DFT results

Zr<sub>2</sub>CaSrO<sub>6</sub> [No. 121]; PBEsol; mixing energy relative to SrZrO<sub>3</sub> and CaZrO<sub>3</sub> in the I4/mcm structure -0.940 meV per atom